Q: What does r2SCAN+rVV10 give for MgTc (space group Pm-3m)?
A: The largest site-resolved magnetic moment is 1.93 μB, the magnetization is 0.76 T, the absolute value of the spin polarization at EF is 38 % and the energy of the lowest non-ferromagnetic order relative to the ferromagnetic state is 116 meV per magnetic atom.

Q: What does r2SCAN+U give for Ba4Y2Fe2O11 (space group Pmc21)?
A: The formation energy per atom is -2.82 eV atom⁻¹.